Q: What does RPBE ΔSCF on r2SCAN+rVV10 geometries give for a surface Ir atom (bonded to 9 Ir, and to Cl of the adsorbate; 1.2 Å below the adsorbate-free surface's top heavy atom) beside intact adsorbed GaCl3 on Ir(111), with a quarter layer of O in fcc hollows (2×2) (coverage 0.98 per nm²) (remark: its lab check passed, but had no case like this; at best metastable, as a reacted form is lower)?
A: The binding energy of the Ir 4f7/2 photoemission line (zero at the Fermi level, calibrated using one measured line) is 60.44 eV and the Ir 4f7/2 BE shift from the substrate signal is -0.37 eV.